[BEEF-vdW on rev-vdW-DF2 geometries] bare WC(0001), ending in W, ordered monolayer of the thiol C6H6S (R-SH → RS* + ½ H2, R = phenyl), molecules packed at 3.9 per nm², 2 to a cell (remark: not checked against measurements; a ring has leant over, and binds through its carbons): per-molecule reaction energy ΔE_r (from the uncoated surface and gaseous reactant, ΔE_r < 0 favorable) = -2.25 eV
[r²SCAN+rVV10] (-111)-oriented monoclinic ZrO2 with a bare surface, gain peak (mostly the umbrella of CH3 bonded to Si) in the infrared difference spectrum (after less before, reacting groups only, field normal to the surface, 20 cm-1 line width) of the step SiMe3(NMe2) → SiMe3* + NMe2*, cell covering 1.3 square nanometres (remark: such values missed their lab check in r2SCAN+rVV10; the product may have lower forms): ω_harm = 1268 cm-1
[r²SCAN+rVV10//rev-vdW-DF2] monatomic hydrogen adsorbed on the (211) facet of Rh after adsorption of ethyl-Cp groups to an areal density of 2.2 nm⁻², 1.78 nm² of surface per periodic cell (remark: the same calculation in rev-vdW-DF2 missed its lab check on clean surfaces; the search may have missed a lower arrangement of the layer; the slab's lower magnetic state isn't used): formation energy relative to H2(g) = -0.60 eV
[r²SCAN on HSE06 geometries] 3C-SiC (F-43m, no. 216), Si-site Mg, 3C polytype, charge -1, spin 1/2, about C3v symmetry, nucleus: Si with 4 C at 1.82 to 1.90 Å, 3.78 Å from the atom with the most spin, mean of 6 alike (remark: the isotropic part lacks core polarization): isotropic ²⁹Si hyperfine parameter A_iso = 2.81 MHz, ²⁹Si dipolar hyperfine coupling T (A∥ = a_iso + 2T) = -0.22 MHz
[TASK] W at the Hf site near the interface of a-HfO2 on ML WS2, z = 2.3 Å into a-HfO2 (z = 0 at interface 1), bonding neighbors: 6 O (remark: one site in one model; shallow levels aren't counted): stable charge state across the band gap of monolayer WS2 = 2 e
[r²SCAN on r²SCAN+rVV10 geometries] a free-standing (-111) film of 6 cation layers cut from monoclinic (P21/c) HfO2, with 2 H2O taken up on each face, doped with 2 Gd for Hf and 1 O vacancy per 44 Å² cell, dopants in the outermost cation layer (remark: not checked against measurements): E_sol (from bixbyite Gd2O3, releasing m-HfO2) = -0.179 eV per Gd
[HSE06 on r²SCAN geometries] Au_i in amorphous SiO2, E_F halfway between the valence and conduction band edges (remark: not checked against measurements; a learned potential made the glass): equilibrium charge state = 1 e
[PBEsol] (Zn, Ta) co-doped anatase TiO2 (2 Zn_Ti + 4 Ta_Ti in 12 f.u.), most stable arrangement identified, cell fully relaxed at 0 GPa (remark: the same calculation in r2SCAN+rVV10 missed its lab check; these methods wrongly put other TiO2 phases below rutile): energy relative to rutile = -22.3 meV per formula unit
[LDA] monolayer TaOClBr in the NbOI2 structure, Cl on the upper side and Br on the lower side, undisplaced configuration, lattice relaxed independently (remark: not checked against measurements; it has no polar well): energy relative to the polar phase = 0.01 meV per 8-atom cell
[r²SCAN molecular dynamics] reconstructed, initially unterminated m-HfO2(001) with 2 F substituting for each O (8.5 per nm²), recoil ejection of HfF from the surface, single trajectory, 6.349 eV kick to the whole HfF group along the outward normal (1 Hf-O and 5 Hf-F surface bonds, Hf 1.57 Å below the topmost atom), 1.06 nm² cell at 0 K, fragment taken as the kicked atoms with the ligands they carried, less any lost on the way (remark: may be off, as the trajectory didn't conserve energy well): highest inward force on the departing fragment = 3.68 eV/Å, Δz at F_max for the departing fragment = 0.68 angstrom
[r²SCAN ΔSCF on HSE06 geometries] HfO2 on Ge(001), Ge atom (bonded to 3 Ge at 2.50 to 2.54 Å; 0.0 Å from the defect's centre; 0.2 Å into the Ge from the interface) at a Ge dangling bond (backed by three Ge) (charge -1; 0.2 Å into the Ge from the interface) in a stack (remark: atoms' shifts narrowly missed their lab check; one small model of the interface; includes a wider rearrangement of the stack): XPS binding-energy shift of Ge 2p from the same atom's defect-free value = -0.82 eV
[LAK with a full core hole on r²SCAN geometries] non-crystalline InGaZnO4 formed by cooling at 270 kelvin per picosecond, O atom (of a hydroxyl; neighbours In at 2.10 Å (which has 5 O), Zn at 2.14 Å (4 O), Zn at 2.23 Å (4 O); H at 0.975 Å; 0.97 Å from the defect) at interstitial H (charge +1; as a hydroxyl; nearest metals Zn at 2.3 Å, Zn at 2.6 Å, In at 2.7 Å, Ga at 2.7 Å and Zn at 2.7 Å), broadening = 1 eV, energy calibrated to expt. ZnO peak (remark: not checked against measurements; a learned potential made the glass): absorption cross-section at the only O K-edge peak = 1.09 Mb